Computed values

formula & space group & system & method & electron affinity χ [eV] \\
\hline
SrSnS2 & Pmn21 & (110) surface, 11.7 Å film & MS-B86bl & 2.3 \\
Cd2HgTe3 & Imm2 & (100) surface, 9.2 Å thick & HSE12 & 3.7 \\